Compound	Symmetry	Case	Method	Result
Ga₄Al₄N₅P₃	Pm	uniaxial strain ∥ [001]: -0.75%	DFT (PBE)	distance from gallium to the furthest atom in its first coordination sphere 2.298 angstrom; average transverse strain 0.229 %
Ca2ZrTiO6	P4/mmm	-	DFT (PBEsol)	C33 352.1 GPa; C44 76.11 GPa